r2SCAN meta-GGA predicts that Ta2Zn3Al3 (space group Pmmm) has a density of 8.790 g/cm³, a mean distance to the nearest neighbour of 2.757 Å, a lattice constant a of 3.930 Å, a lattice constant b of 3.962 Å, a lattice constant c of 7.752 Å and a mean distance from the Ta site to its 12 nearest neighbours of 2.774 Å.

GGA-PBEsol gives Lu6IrTeSe (space group P-62c) a density of states within about 0.4 eV of the Fermi level of 0.853 states/eV per atom.

r2SCAN meta-GGA predicts that ordered In0.5Ga0.25Al0.25P (space group R3m) (+0.8% biaxial strain in the (0001) plane) has an electron effective mass of 0.14 m_e.

GGA-PBEsol predicts that Ge3NbO8 (space group Cmmm) (remark: doubtful) has a lattice constant b of 9.776 Å.

DFT-LDA predicts that Zr5FeZn4 (space group P4/mmm) has an orbital moment of the most magnetic element of 0.026 μB, a Poisson's ratio (Hill average) of 0.413, a longitudinal speed of sound in a polycrystal of 4.681 km/s, a transverse speed of sound in a polycrystal of 1.806 km/s and an elastic Debye temperature of 237.9 K.

r2SCAN meta-GGA gives HfMn3Li8 (space group P3m1) (on the lattice of HfMn3Zn8) a mean distance to the nearest neighbour of 2.585 Å and a mean distance from the Li site to its first shell of neighbours of 2.695 Å.

r²SCAN+rVV10 gives 1T-stannic selenide a hole mass (harmonic mean over directions) of 0.925 m_e.

r2SCAN meta-GGA gives Sc3Y2Ga2N7 (space group R3m) (+2.4% biaxial strain in the (0001) plane) a lattice constant a of 3.315 Å, a lattice constant c of 53.82 Å, a density of 5.351 g/cm³, a mean distance to the nearest neighbour of 2.282 Å, a shortest distance from Y to its first shell of neighbours of 2.370 Å and a longest distance from Y to its first shell of neighbours of 2.400 Å.

RPA@PBEsol gives MnCoGe (space group P63/mmc) (remark: doubtful: it includes the strain energy of another functional's geometry) a formation energy of -0.16 eV/atom.

DFT-LDA predicts that LiTlTiF6 (space group P312) has a hole mass (harmonic mean over directions) of 1.154 m_e.

r2SCAN meta-GGA gives ZrCr6Ge6 (space group P6/mmm) a volume of 13.8 Å³/atom.

optB88-vdW gives sodium metagallate (NaGaO2) (space group R-3m) (remark: doubtful) a hole mass (harmonic mean over directions) of 1.313 m_e.

PET-OMat-S (machine-learned potential) predicts that Nb3CrAl2Ge2 (space group P3m1) (remark: not the ground state) has an elastic constant C11 of 152.4 GPa, an elastic constant C12 of 153.3 GPa, an elastic constant C13 of 80.28 GPa, an elastic constant C33 of 282.2 GPa and an elastic constant C44 of 29.17 GPa.

r2SCAN meta-GGA predicts that YNaGe2S4 (space group P2/m) has a formation energy of -1.07 eV/atom.

PET-OMAD-S (machine-learned potential) gives V4GaB (space group P4/mcc) a formation energy of -0.36 eV/atom.

HSE06 hybrid DFT predicts that ordered Mg0.5Cd0.5BeTe2 (space group P3m1) has a formation energy of -0.55 eV/atom.

HSE06 hybrid DFT gives ordered In0.4Al0.6As0.2P0.8 (space group R3m) (-0.8% biaxial strain in the (0001) plane) a strain normal to the (0001) plane of 0.432 %.

HSE06+D3(BJ) predicts that MgAl2SiO6 (space group P-3m1) has a computed band gap of 3.24 eV.

r2SCAN meta-GGA gives Hf3Zr3NiSb2 (space group P-62m) a formation energy of -0.65 eV/atom.

r2SCAN meta-GGA predicts that In5GaN5As (space group Cm) has a shortest distance from Ga to its first shell of neighbours of 2.019 Å and a longest distance from Ga to its first shell of neighbours of 2.110 Å.

SevenNet-l3i5 (machine-learned potential) predicts that Fe7Ni5 (space group Pmm2) has a formation energy of 0.01 eV/atom.

BEEF-vdW predicts that LiOsCl6 (space group R-3) has a magnetic moment of 0.38 μB/atom.

MACE-MPA-0 (machine-learned potential) predicts that Cr4Al11 (space group P-1) (at 4 GPa) has a volume of 14.2 Å³/atom.

r2SCAN meta-GGA predicts that SrSnZr2O6 (space group R3) (at 4 GPa) (remark: doubtful) has a hole mass (harmonic mean over directions) of 2.756 m_e.